DFT results

Ag$_{3}$Cu$_{3}$La$_{2}$Sr in P$\bar{6}$2m was studied in AM05 (remark: doubtful: it includes the strain energy of another functional's geometry), where its enthalpy of mixing ΔH$_{mix}$ from the P6/mmm end members SrLa$_{2}$Cu$_{6}$ and SrLa$_{2}$Ag$_{6}$ equals 19.75 meV per atom.